compound, symmetry, case, method, result, measured
MgTe, P42/mnm, -1% [100] uniaxial strain, TASK, E_onset (α = 10 μm⁻¹) 5.331 eV; optical reflectivity at a wavelength of 589 nm 11.43 %; 589 nm refractive index 2.021; Im(ñ) at 589 nm 0.000; 193 nm refractive index 2.872; Im(ñ) at 193 nm 1.862, -
Hg2Zn5S7, I-4m2, "-3% biaxial strain in the (001) plane, other dimensions held", HSE06, avg. NN distance rNN 2.350 Å; minimum first-shell distance around S 2.306 Å; longest S–X distance (X = first-shell neighbor) 2.498 Å, -
Ni7PtCoPd3, Pmm2, same cell size and shape as Fe3CoPtNi7, optB86b-vdW, density of states within about 0.4 eV of the Fermi energy 1.379 states/eV per atom; spin polarization P close to the Fermi level -56.97 %; largest local magnetic moment (spin contribution) 1.775 μ_B, -
AlFe2Ti, P4/mmm, -, PBEsol, magnetization M 0.14 μB per atom, AlFe2Ti (phase not stated): saturation moment per atom = 0.0275 μB (4.2 K)
ordered In0.5Al0.5P0.5As0.5, P3m1, -, SCAN+rVV10, formation energy per atom -0.43 eV atom⁻¹, -
B2 CoSi, -, magnetic ordering: ferromagnetic, r2SCAN, density of states within about 0.4 eV of the Fermi energy 0.480 states/eV per atom; spin polarization P close to the Fermi level -58.60 %; largest local magnetic moment (spin contribution) 1.001 μ_B, -
FeNi4Zn3, P4/mmm, -, PBEsol, density of states within about 0.2 eV of the Fermi energy 0.531 states/eV per atom; spin polarization P close to the Fermi level -27.57 %; largest local magnetic moment (spin contribution) 2.571 μ_B, -
AgPd5, C2/m, -, EAM (force field), atomic volume 15.0 Å³/atom, -